r2SCAN+rVV10 run on Cs4I3Cl (Pmmm) finished: total magnetic moment per atom = 0.00 Bohr magnetons per atom
r2SCAN+D4 run on lanthanum oxyhydroxide (Pmn2_1) finished: total magnetic moment per atom = 0.00 Bohr magnetons per atom